## amorphous ternary oxide containing indium and gallium in a mole ratio of 1 to 1, Ga atom (bonded to 5 O at 1.83 to 2.10 Å), melt-quench model no. 6, without defects
LAK on r2SCAN geometries results
remark: such values missed their lab check; a learned potential made the glass; the sign means little, as η is near 1
gallium-71 quadrupolar coupling C_Q: -23.3 MHz

## 2H-AlN, defect pair of Al-site Be and Al-site Zn, charge state -1, total spin 1/2, point group approx. Cs
PBEsol on HSE06 geometries results
combined contribution of all aluminum atoms to the net spin magnetisation: 0.03 electrons
combined contribution of all beryllium atoms to the net spin magnetisation: 0.00 electrons
combined contribution of all nitrogen atoms to the net spin magnetisation: 0.91 electrons
combined contribution of all zinc atoms to the net spin magnetisation: 0.06 electrons

## S diffusion along the Σ9 (114)[1-10] symmetric tilt grain boundary in bcc Mo
DFT (PBEsol) results
remark: the same calculation in r2SCAN missed its lab check
relative stability of substitutional S (energy above the lowest-energy S state there): 0.25 eV
substitutional sulfur–molybdenum vacancy pair energy relative to the most stable sulfur state there: 1.71 eV
energy penalty for S as an interstitial or interstitialcy relative to its most stable state there: 0.00 eV

## α-GaN, defect pair of N-site As and Ga-site B, charge +1, Cs symmetry, local vibrational mode: the 6th highest of 7, in a phonon gap
r2SCAN meta-GGA results
remark: its lab check passed, but had no case like this
harmonic frequency ω: 401 cm^-1
harmonic vibrational frequency with the defect's ¹¹B replaced by ¹⁰B: 405 cm^-1

## Ga-on-As substitution close to the HfO2/GaAs(110) heterointerface, distance into GaAs from interface 1 of 1.1 Å, interface 1 being the upper (110) face of GaAs against HfO2, neighbours 3 Ga + 1 Hf
HISS results
remark: one site in one model; one charge is only metastable; the same calculation in HSE06 missed its lab check
E(+2/+1) − EV, with EV of GaAs: -0.16 eV
E(+1/0) − EV, with EV of GaAs: -0.12 eV

## amorphous phase of In-Ga-Zn-O with 2:1:1 cation stoichiometry, O atom (bonded to 1 In, 1 Ga and 2 Zn; 3.58 Å from the defect) at interstitial H (charge +1; as a hydroxyl; nearest metals Zn at 2.5 Å, In at 2.5 Å, Ga at 2.7 Å, In at 2.7 Å and In at 2.9 Å)
HSE06 on r2SCAN geometries results
remark: such values missed their lab check; a learned potential made the glass; includes a lasting rearrangement of the glass; the sign means little, as η is near 1
electric quadrupole coupling constant C_Q of the O-17 nucleus: 3.71 MHz

## hydroxylated monoclinic HfO2(001), with 7.6 bridging OH per nm², surface O atom (bonded to 2 Hf, and to Cl of the adsorbate; level with the adsorbate-free surface's top heavy atom) beside reacted ClF3 (split into ClF2 (on Hf and O) and F (on Hf)), coverage 0.95 per nm²
PBEsol ΔSCF on r2SCAN+rVV10 geometries results
remark: its lab check passed, but had no case like this; other products may be lower; less sure, as electrons probably drifted into a level that the hole pulls down
EB(O 1s) (adsorbate-free surface E_vac = 0, calibrated to one experimental line): 538.70 eV
O 1s BE shift from the substrate signal: 3.30 eV

## the aqueous cleavage of the B-N bond of B(NH2)2-NHB(NH2)2 (a cluster model of boron nitride) by HF with H3O⁺, 3 further explicit waters, etchant at 1 mol/L, its parts already together, associative path
ωB97M-V/SMD//B3LYP-D4 results
remark: this method missed its lab check; the change with temperature is unreliable; probably overstates the barrier, as another protonated group would leave first
Δ‡G at 80 °C (greatest increase from the reactants or any preceding local minimum): 74.4 kJ/mol
decadic logarithm of the Eyring–Polanyi rate per bond in s⁻¹ at 80 °C with the pre-formed etchant complex at 1 mol dm⁻³: 1.9

## amorphous phase of In-Ga-Zn-O with 4:1:1 cation stoichiometry, O atom (neighbours In at 2.10 Å (which has 4 O), In at 2.11 Å (5 O), In at 2.11 Å (5 O); 2.68 Å from the defect) at an O vacancy holding one H (charge -1; as H on metal; the missing O was bonded to 4 In; nearest metals In at 1.8 Å, In at 2.1 Å, In at 2.5 Å, In at 2.5 Å and Ga at 3.4 Å)
HSE06 on r2SCAN geometries results
remark: such values missed their lab check; a learned potential made the glass; it may ionize in a larger cell; metals trap two of the electrons, and in HSE06 such forms are almost never as stable as charge +1
electric quadrupole coupling constant C_Q of the O-17 nucleus: 5.12 MHz
EFG asymmetry parameter η: 0.17

## ordered In0.25Al0.75P (No. 215), Al-site C, chemically ordered alloy
r2SCAN meta-GGA results
number of unpaired spins in charge state +1: 0.0
number of unpaired spins in charge state 0: 1
number of unpaired spins in charge state -1: 0.0
on-site magnetic moment of C in the 0 charge state, integrated over the PAW sphere: 0.33 μB

## monolayer AlGaSeTe2 in the α-In2Se3 structure (bottom to top: Te-Al-Se-Ga-Te), vs. polar structure (tetrahedral metal below), AbCaB phase with octahedral metals and centred middle anion, lattice fixed to that of the polar structure
DFT (PBEsol) results
remark: not checked against measurements; the gap closes away from the polar form, so it's sensitive to the k-mesh; the polar form is unstable
relative energy with respect to the polar structure: 288.74 meV per 5-atom cell

## amorphous phase of In-Ga-Zn-O with 2:1:2 cation stoichiometry, O atom (bonded to 1 In and 2 Ga at 1.83 to 2.09 Å), melt-quench model no. 5, without defects
r2SCAN with semicore states results
remark: such values missed their lab check; a learned potential made the glass
electric quadrupole coupling constant C_Q of the O-17 nucleus: 5.44 MHz

## clean p(2×2)-reconstructed Si0.5Ge0.5(100) surface with asymmetric dimers, Si atom (bonded to 3 C and N) of intact adsorbed SiMe3(NMe2), 0.82 nm⁻² coverage
HSE06 ΔSCF on r2SCAN+rVV10 geometries results
remark: not checked against measurements; one random arrangement of the alloy
Si 2p3/2 core-level shift relative to Si bonded to N and 3 C in gas-phase SiMe3(NMe2): 0.72 eV

## gas-phase reaction Ru(C2H5)Cp(CO)2 + Si(OH)(NH2)3 → Ru(OSi(NH2)3)Cp(CO)2 + C2H6, second reactant: a molecular model of a silanol on nitride; surface modeled: silicon nitride
ωB97M-V//ωB97X-D3(BJ) results
remark: not checked against measurements; another of the model's groups binds in the highest saddle, which may lie too low
enthalpy barrier at 298 K with respect to the free reactants on the singlet potential energy surface: 153.3 kJ/mol

## second intermediate in the aqueous cleavage of the Ge-N bond of GeF3-NHGe(OH)3 (a cluster model of the oxidised surface of a nitride of Ge) by HF with H3O⁺, 3 further explicit waters, etchant at 1 mol/L, its parts already together, associative path; at this point: adduct
ωB97M-V/SMD//B3LYP-D4 results
Wiberg bond index (WBI) for the Ge-N bond to the departing group: 0.49
IAO-derived charge of the germanium center: 1.88 e
charge of the departing N atom in the intrinsic atomic orbital basis: -0.88 e
WBI(Ge–O, new bond): 0.71

## Ni3Si (No. 221), vanadium interstitial defect
r2SCAN meta-GGA results
remark: not checked against measurements; it pushes an atom of Ni off its site
heat of solution of V from bulk vanadium: 3.95 eV